Calculated properties

r2SCANh gives NaHgPS4 in I-4 a calculated smallest direct gap of 3.492 eV.